Calculated properties

Within transition-state theory on optB88-vdW//r²SCAN+rVV10, H2 adsorbed on methylated amorphous SiO2 (a model of SiOCH), with 2.8 Si-CH3 and 1.4 OH per nm², carrying the product of O-H* + Ru(EtCp)(dmpd) → O-Ru(EtCp)* + Hdmpd (cell footprint 1.45 nm²) (remark: not checked against measurements; one patch of a glass that a learned potential made; the precursor's own reaction is doubtful; the slab may have a lower form) is found to have an activation energy of non-dissociative desorption at 250 °C (Arrhenius) of 0.28 eV, a common logarithm of k_des in s⁻¹ for the molecularly adsorbed species leaving intact at 150 °C of 12.0, a common logarithm of k_des in s⁻¹ for the molecularly adsorbed species leaving intact at 250 °C of 12.6 and a common logarithm of k_des in s⁻¹ for the molecularly adsorbed species leaving intact at 350 °C of 13.1. Within transition-state theory on optB88-vdW//r²SCAN+rVV10, trimethylamine adsorbed on bare Ru(0001) (1.01 nm² cell) (remark: not checked against measurements) is found to have an activation energy of non-dissociative desorption at 250 °C (Arrhenius) of 1.23 eV, a common logarithm of k_des in s⁻¹ for the molecularly adsorbed species leaving intact at 150 °C of 2.3, a common logarithm of k_des in s⁻¹ for the molecularly adsorbed species leaving intact at 250 °C of 5.1, a common logarithm of k_des in s⁻¹ for the molecularly adsorbed species leaving intact at 350 °C of 7.0 and a common logarithm of k_des in s⁻¹ for the molecularly adsorbed species leaving intact at 450 °C of 8.4. Within transition-state theory on r²SCAN+rVV10, acetone adsorbed on amorphous Al2O3 with 7.2 OH/nm² (cell footprint 1.11 nm²) (remark: not checked against measurements; includes a surface proton's move; one patch of a glass that a learned potential made; the slab has a lower form) is found to have an activation energy of non-dissociative desorption at 250 °C (Arrhenius) of 1.06 eV, a log10(ν_des / s⁻¹) for desorption of the intact molecule at 250 °C of 18.0, a common logarithm of k_des in s⁻¹ for the molecularly adsorbed species leaving intact at 150 °C of 5.4, a common logarithm of k_des in s⁻¹ for the molecularly adsorbed species leaving intact at 250 °C of 7.8, a common logarithm of k_des in s⁻¹ for the molecularly adsorbed species leaving intact at 350 °C of 9.4 and a common logarithm of k_des in s⁻¹ for the molecularly adsorbed species leaving intact at 450 °C of 10.6. Within transition-state theory on rev-vdW-DF2//r²SCAN+rVV10, bis(ethylcyclopentadienyl)ruthenium adsorbed on a full inhibitor layer of trichloro(propyl)silane (bound by Si(nPr)Cl3 + H* → SiC3H7Cl2* + HCl; 2.6 per nm²) on non-crystalline Si3N4 with 4.3 surface NH2 and 4.3 surface NH per square nanometer (cell footprint 1.16 nm²) (remark: not checked against measurements; one patch of a glass that a learned potential made; the slab has a lower form; with estimated vibrations) is found to have an activation energy of non-dissociative desorption at 250 °C (Arrhenius) of 0.70 eV, a common logarithm of k_des in s⁻¹ for the molecularly adsorbed species leaving intact at 150 °C of 9.9, a common logarithm of k_des in s⁻¹ for the molecularly adsorbed species leaving intact at 250 °C of 11.5 and a common logarithm of k_des in s⁻¹ for the molecularly adsorbed species leaving intact at 350 °C of 12.6. MoF6 adsorbed on bare (100) face of TiN (cell footprint 1.16 nm²) was studied in transition-state theory on rev-vdW-DF2//r²SCAN+rVV10 (remark: not checked against measurements; a structure isn't fully relaxed), where its activation energy of non-dissociative desorption at 250 °C (Arrhenius) equals 3.96 eV, its common logarithm of k_des in s⁻¹ for the molecularly adsorbed species leaving intact at 150 °C equals -29.0, its common logarithm of k_des in s⁻¹ for the molecularly adsorbed species leaving intact at 250 °C equals -20.0, its common logarithm of k_des in s⁻¹ for the molecularly adsorbed species leaving intact at 350 °C equals -13.9 and its common logarithm of k_des in s⁻¹ for the molecularly adsorbed species leaving intact at 450 °C equals -9.5. Within transition-state theory on r²SCAN+rVV10, diethyl disulfide adsorbed on amorphous HfO2 with 6.7 OH per nm² (1.19 nm² cell) (remark: not checked against measurements; one patch of a glass that a learned potential made) is found to have an activation energy of non-dissociative desorption at 250 °C (Arrhenius) of 1.14 eV, a log10(ν_des / s⁻¹) for desorption of the intact molecule at 250 °C of 17.3, a common logarithm of k_des in s⁻¹ for the molecularly adsorbed species leaving intact at 150 °C of 3.6, a common logarithm of k_des in s⁻¹ for the molecularly adsorbed species leaving intact at 250 °C of 6.3, a common logarithm of k_des in s⁻¹ for the molecularly adsorbed species leaving intact at 350 °C of 8.0 and a common logarithm of k_des in s⁻¹ for the molecularly adsorbed species leaving intact at 450 °C of 9.3. (tert-butylimido)tris(dimethylamido)tantalum adsorbed on a full inhibitor layer of (dimethylamino)trimethylsilane (bound by SiMe3(NMe2) → SiC5H14N* + ½ H2; 2.0 per nm²), less one molecule per cell, on clean W(110) surface (cell footprint 1.48 nm²) was studied in transition-state theory on rev-vdW-DF2//r²SCAN+rVV10 (remark: not checked against measurements; with estimated vibrations), where its activation energy of non-dissociative desorption at 250 °C (Arrhenius) equals 1.71 eV, its common logarithm of k_des in s⁻¹ for the molecularly adsorbed species leaving intact at 150 °C equals 3.4, its common logarithm of k_des in s⁻¹ for the molecularly adsorbed species leaving intact at 250 °C equals 7.3 and its common logarithm of k_des in s⁻¹ for the molecularly adsorbed species leaving intact at 350 °C equals 9.9. Tetrakis(dimethylamido)hafnium adsorbed on a full inhibitor layer of ethanol (bound by EtOH + OH* → C2H5O* + H2O; 4.1 per nm²) on amorphous TiO2 with 4.1 OH/nm² (cell footprint 1.46 nm²) was studied in transition-state theory on r²SCAN+rVV10 (remark: not checked against measurements; one patch of a glass that a learned potential made; with estimated vibrations), where its activation energy of non-dissociative desorption at 250 °C (Arrhenius) equals 1.62 eV, its log10(ν_des / s⁻¹) for desorption of the intact molecule at 250 °C equals 23.0, its common logarithm of k_des in s⁻¹ for the molecularly adsorbed species leaving intact at 150 °C equals 3.6, its common logarithm of k_des in s⁻¹ for the molecularly adsorbed species leaving intact at 250 °C equals 7.3 and its common logarithm of k_des in s⁻¹ for the molecularly adsorbed species leaving intact at 350 °C equals 9.8. MoO2Br2 adsorbed on clean Cu(111) surface (cell footprint 0.88 nm²) was studied in transition-state theory on optB88-vdW//r²SCAN+rVV10 (remark: not checked against measurements), where its activation energy of non-dissociative desorption at 250 °C (Arrhenius) equals 1.05 eV, its common logarithm of k_des in s⁻¹ for the molecularly adsorbed species leaving intact at 150 °C equals 4.7, its common logarithm of k_des in s⁻¹ for the molecularly adsorbed species leaving intact at 250 °C equals 7.1, its common logarithm of k_des in s⁻¹ for the molecularly adsorbed species leaving intact at 350 °C equals 8.7 and its common logarithm of k_des in s⁻¹ for the molecularly adsorbed species leaving intact at 450 °C equals 9.8.